{"compound": "substitutional La on the Ti site in the TiN(111)/orthorhombic Hf0.5Zr0.5O2/TiN(111) stack with 5.6 extra O atoms per nm²", "system": "in the interfacial atomic layer of the electrode at interface 1, 3 N and 3 O nearest neighbours, areal density 6.3×10¹³ cm⁻²", "method": "LAK", "remark": "one site in one model; not checked against measurements", "E^f(EF = EF,electrode) with μ_La from dhcp La and μ_Ti from hcp Ti [eV]": 2.89}
{"compound": "Si_Hf in the Mo(110)–m-HfO2(010)–Mo(110) capacitor stack", "system": "site coordinated to 1 Mo and 5 O, 2.9 Å from the electrode's surface plane at interface 1, 9.4×10¹³ cm⁻²", "method": "r²SCAN", "remark": "one site in one model; includes another atom's leaving its site; not checked against measurements", "formation energy at the electrode Fermi level, referenced to Si and hcp Hf [eV]": 3.27}
{"compound": "N on O's site in a stack of monoclinic HfO2(001) between TaC(001) electrodes", "system": "2.1 Å from the electrode's outer plane at interface 1, at a site bonded to 2 Hf + 1 Ta, 7.5×10¹³ per cm²", "method": "HSE06", "remark": "one site in one model; not checked against measurements", "E_form (EF = electrode Fermi level, μ referenced to molecular N2 and O2) [eV]": 3.09}
{"compound": "interstitial oxygen in an m-HfO2(010) stack contacted on both sides by W(110) electrodes", "system": "1.7 Å from the terminating plane of the electrode at interface 1, density per area 9.4×10¹³ cm⁻²", "method": "r²SCAN", "remark": "one site in one model; not checked against measurements", "E_f(EF,electrode) relative to molecular O2 [eV]": -5.07}
{"compound": "H interstitial in a TiN(001)/amorphous HfO2/TiN(001) stack containing 5.2 additional O per nm²", "system": "site 6.1 Å from the electrode's outer plane (interface 1, in a-HfO2), 8.6×10¹³ /cm²", "method": "HSE06", "remark": "one site in one model; includes a wider rearrangement of the stack; only one void was searched; not checked against measurements", "E_f(EF,electrode) relative to molecular H2 [eV]": -0.42}
{"compound": "oxygen vacancy in a metal-insulator-metal structure with amorphous Al2O3 and W(110) electrodes", "system": "distance to the outermost electrode plane 5.8 Å, interface 1, in am-Al2O3, coordination 4 Al, sheet density 8.8×10¹³ cm⁻²", "method": "r²SCAN", "remark": "one site in one model; not checked against measurements", "E_f(EF,electrode) relative to molecular O2 [eV]": 6.80, "energy change on transferring O from this site to an interstitial site within the gate metal (negative if favorable) [eV]": 7.11}
{"compound": "carbon on oxygen's site in a stack of monoclinic HfO2(001) sandwiched between Ti3AlC(001) electrodes", "system": "site coordinated to 2 Hf and 1 Ti, 1.5 Å from the electrode's surface plane at interface 1, 7.5×10¹³ cm⁻²", "method": "r²SCAN", "remark": "one site in one model; the defect moves or rebonds away from this site; far spins add noise; not checked against measurements", "formation energy for an electron chemical potential equal to the electrode Fermi level, using graphite and gas-phase O2 molecules as references [eV]": 4.53}
{"compound": "O vacancy in a stack of amorphous Ta2O5 sandwiched between TiN(001) electrodes", "system": "distance to the outermost electrode plane 3.9 Å, interface 1, in am-Ta2O5, coordination 2 Ta, sheet density 8.6×10¹³ cm⁻²", "method": "LAK", "remark": "one site in one model; not checked against measurements", "E_f(EF,electrode) relative to molecular O2 [eV]": 5.39, "scavenging energy to move this site's O into the electrode (negative if favourable), on an inner site of the electrode's N, which is pushed towards the interface or into it [eV]": 5.94, "O scavenging energy with this site's O substituting at an already empty N site in the electrode (negative = energy gain) [eV]": 0.77, "energy to move O from this site to the nearer interface (negative if favorable) [eV]": 1.96}